Simulation summary

[PBEsol] W2GeSi3 [Amm2], (010) surface, 9.1 Å film: surface energy σ = 2.35 J m-2
[MACE-MPA-0 (machine-learned potential)] (11-20)-oriented SbTiO3 surface [R3m, #160], 8.5 Å thick: surface energy σ = 0.07 J m-2
[PBEsol] (110)-oriented TiVGe2Si2 surface [F222, #22], 8.2 Å thick: surface energy σ = 2.24 J m-2
[MACE-MPA-0 (machine-learned potential)] diiron arsenide (Fe2As) [P4/nmm, #129], (100) face, 7.1 Å thick: surface energy σ = 1.20 J m-2
[MEAM (force field)] (10-10)-oriented dhcp cobalt metal surface [P63/mmc, #194], 8.6 Å thick: surface energy σ = 1.99 J m-2; vs experiment: Co (phase not stated): mean surface energy = 1.95 J/m² (at melting point)
[PBEsol+D3(BJ)] (001)-oriented B1 cadmium(II) selenide surface, 14.3 Å thick (remark: doubtful: it includes the strain energy of another functional's geometry): surface energy σ = 0.65 J m-2
[PET-OMat-S (machine-learned potential)] (100)-oriented SrIn2Al2 surface [Imm2, #44], 9.4 Å thick: surface energy σ = 0.54 J m-2
[PBE] (0001)-oriented β-tritin tetranitride surface, 6.9 Å thick: surface energy σ = 1.48 J m-2
[PBEsol] (100)-oriented TaVO5 surface [Pmn21, #31], 5.6 Å thick (remark: doubtful: it includes the strain energy of another functional's geometry): surface energy σ = 0.63 J m-2
[PBEsol+D3(BJ)] hexagonal InGaO3 [P63/mmc], (10-10) surface, 11.5 Å film (remark: doubtful: it includes the strain energy of another functional's geometry): surface energy σ = 1.58 J m-2
[PBE] (0001)-oriented hexagonal tantalum disilicide surface, 6.6 Å thick: surface energy σ = 2.33 J m-2
[PBE] (100)-oriented ordered Ta0.8Nb0.2C surface [C2/m, #12], 9.1 Å thick: surface energy σ = 3.29 J m-2
[r2SCAN] (001)-oriented HfZr2N3 surface [I4/mmm, #139], 20.6 Å thick (remark: doubtful: it includes the strain energy of another functional's geometry): surface energy σ = 1.67 J m-2
[RPBE] InN [F-43m], (110) surface, 14.3 Å film (remark: doubtful: it includes the strain energy of another functional's geometry): surface energy σ = 1.11 J m-2
[LDA] C54 TiGe2 [Fddd], (001) surface, 11.0 Å film (remark: doubtful: it includes the strain energy of another functional's geometry): surface energy σ = 1.90 J m-2
[PBEsol] (11-20)-oriented Ta2BP surface [R-3m, #166], 8.3 Å thick: surface energy σ = 2.76 J m-2
[SevenNet-l3i5 (machine-learned potential)] (001)-oriented OsGa3 surface [P42/mnm, #136], 6.7 Å thick: surface energy σ = 0.99 J m-2
[PBEsol] (100)-oriented FeCoB2 surface [Pmn21, #31], 9.0 Å thick: surface energy σ = 3.41 J m-2
[PBEsol] (11-20)-oriented HgZnSeTe surface [P3m1, #156], 10.8 Å thick: surface energy σ = 0.22 J m-2
[MACE-MPA-0 (machine-learned potential)] (110)-oriented half-Heusler TaFeSb surface [F-43m, #216], 14.7 Å thick: surface energy σ = 1.61 J m-2
[PBEsol] (010)-oriented AlBN2 surface [Cm, #8], 4.0 Å thick (remark: doubtful: it includes the strain energy of another functional's geometry): surface energy σ = 2.85 J m-2
[SevenNet-0 (machine-learned potential)] (010)-oriented YScIn2N4 surface [Cm, #8], 6.6 Å thick: surface energy σ = 1.52 J m-2
[PBE] (11-20)-oriented MgCdZn2S4 surface [P3m1, #156], 7.9 Å thick: surface energy σ = 0.37 J m-2
[r2SCAN] (110)-oriented Heusler LiAg2In surface [Fm-3m, #225], 7.1 Å thick (remark: doubtful: it includes the strain energy of another functional's geometry): surface energy σ = 0.82 J m-2
[PBEsol] Ni2InBi [Pmn21], (100) surface, 8.1 Å film: surface energy σ = 1.04 J m-2
[PBEsol] LiInSe2 [Pna21], (010) surface, 8.4 Å film: surface energy σ = 0.40 J m-2
[MACE-MPA-0 (machine-learned potential)] (001)-oriented cubic zirconium(III) nitride surface, 4.6 Å thick: surface energy σ = 1.34 J m-2
[PBEsol] (110)-oriented LiSi2N3 surface [Cmc21, #36], 13.8 Å thick (remark: doubtful: it includes the strain energy of another functional's geometry): surface energy σ = 1.77 J m-2
[LDA] Ga5PAs2Sb2 [R3m], (11-20) surface, 6.2 Å film (remark: doubtful: it includes the strain energy of another functional's geometry): surface energy σ = 0.72 J m-2
[PET-OMat-S (machine-learned potential)] CaNi2Si2 [I4/mmm], (100) surface, 8.0 Å film: surface energy σ = 1.29 J m-2
[WC] (0001)-oriented hexagonal yttrium sesquioxide surface [P-3m1, #164], 5.9 Å thick: surface energy σ = 0.86 J m-2; vs experiment: Y2O3 (cubic, Ia-3): mean surface energy = 1.66 J/m² (surface enthalpy)
[PET-OMat-S (machine-learned potential)] (010)-oriented InGa2PSb2 surface [Imm2, #44], 4.3 Å thick: surface energy σ = 0.38 J m-2